compound; symmetry; case; functional; remark; specific surface energy [J/m^2]
MgLu2Ga; Fm-3m; (110) surface, thickness t = 7.5 Å; SCAN; doubtful: it includes the strain energy of another functional's geometry; 1.08
epsilon-FeSi-type NiSi; -; (001) surface, thickness t = 9.0 Å; vdW-DF-cx; doubtful: it includes the strain energy of another functional's geometry; 1.37
Sc2PtLi; Fm-3m; (110) surface, thickness t = 7.0 Å; DFT (PBE); -; 1.24
wolframite-type ScTaO4; -; (001) surface, thickness t = 10.2 Å; DFT (PBEsol); -; 1.44
alpha-TiO; C2/m; (100) surface, 14.1 Å film; DFT (r2SCAN); doubtful: it includes the strain energy of another functional's geometry; 2.45
C11b Hf2Cu; -; (001) surface, thickness t = 11.2 Å; WC; doubtful: it includes the strain energy of another functional's geometry; 2.74
TaWN2; P3m1; (11-20) surface, thickness t = 6.1 Å; DFT (PBE); -; 1.15
ordered Ta0.5Nb0.5As0.5P0.5; Imm2; (100) surface, thickness t = 8.4 Å; DFT (PBE); doubtful: it includes the strain energy of another functional's geometry; 2.38